{"formula": "ordered Cu7Ge0.5Si0.5", "sg": "No. 38", "xc": "r2SCAN meta-GGA", "Bader partial charge averaged over Cu sites [e]": 0.00, "Bader partial charge averaged over Ge sites [e]": -0.07, "Bader partial charge averaged over Si sites [e]": 0.05}
{"formula": "La2MoO5", "sg": "No. 87", "xc": "r²SCAN+U", "Bader partial charge averaged over La sites [e]": 2.20, "Bader partial charge averaged over Mo sites [e]": 1.99, "Bader partial charge averaged over O sites [e]": -1.28}
{"formula": "Pb4Zr2Sb2O13", "sg": "Imm2", "xc": "r2SCAN meta-GGA", "Bader partial charge averaged over Pb sites [e]": 1.39, "Bader partial charge averaged over Zr sites [e]": 2.70, "Bader partial charge averaged over Sb sites [e]": 3.11, "Bader partial charge averaged over O sites [e]": -1.32}
{"formula": "V3NiPt4", "sg": "No. 47", "xc": "r2SCAN meta-GGA", "Bader partial charge averaged over V sites [e]": 1.21, "Bader partial charge averaged over Ni sites [e]": 0.09, "Bader partial charge averaged over Pt sites [e]": -0.93}
{"formula": "Sr8P5F", "sg": "No. 82", "xc": "r²SCAN+rVV10", "Bader partial charge averaged over Sr sites [e]": 1.39, "Bader partial charge averaged over P sites [e]": -2.04, "Bader partial charge averaged over F sites [e]": -0.94}
{"formula": "Ti3CO2", "sg": "No. 70", "xc": "r2SCAN meta-GGA", "Bader partial charge averaged over Ti sites [e]": 1.69, "Bader partial charge averaged over C sites [e]": -2.11, "Bader partial charge averaged over O sites [e]": -1.48}
{"formula": "C4N5S3Cl3", "sg": "No. 11", "xc": "r²SCAN+rVV10", "Bader partial charge averaged over C sites [e]": 0.99, "Bader partial charge averaged over N sites [e]": -1.33, "Bader partial charge averaged over S sites [e]": 1.12, "Bader partial charge averaged over Cl sites [e]": -0.22}
{"formula": "CsRb2Ag3Sb2", "sg": "R-3m", "xc": "r²SCAN+rVV10", "Bader partial charge averaged over Cs sites [e]": 0.73, "Bader partial charge averaged over Rb sites [e]": 0.74, "Bader partial charge averaged over Ag sites [e]": -0.23, "Bader partial charge averaged over Sb sites [e]": -0.76}